DFT results

PbCdBr2I2 (C2/m), sheet, 4 layers
functional: N12
VBM depth below vacuum: 6.18 eV

Pd5Ti2 (C2/c), (001) facet, t_film = 3.5 Å
functional: r²SCAN
⟨dNN⟩: 2.368 angstrom
extent of the slab's atomic coordinates along the surface normal: 2.870 angstrom
closest atom–atom distance: 2.276 angstrom